crystal & space group & system & method & remark & result \\
\hline
Al4B6O15 & R3, No. 146 & - & r2SCAN & signs depend on the cell's orientation & ions' part of the Pockels coefficient (r33) -0.29 pm/V; ions' part of the Pockels coefficient (r13) 0.32 pm/V; ions' part of the Pockels coefficient (r51) 0.26 pm/V; ions' part of the Pockels coefficient (r11) 0.19 pm/V; ions' part of the Pockels coefficient (r22) -0.11 pm/V; ions' part of the Pockels coefficient (r41) 0.04 pm/V \\
zircon-type YAsO4 & I41/amd & at 300 K & r2SCAN & - & median free path (heat carriers) 37 nm; median speed (heat carriers) 3.5 km/s; median lifetime (heat carriers) 9.8 ps \\
Cs2SrP2O7 & C2/c, No. 15 & - & r2SCAN & - & strongest infrared line 1096 cm-1; strongest infrared line's intensity 1493 km/mol; total infrared intensity 6882 km/mol; highest polar longitudinal frequency 1185 cm-1 \\
Ca4Sb2S & I-42d, No. 122 & - & r2SCAN+SOC & - & undoped Seebeck coefficient with scattering by density of states (900 K) 706 μV/K \\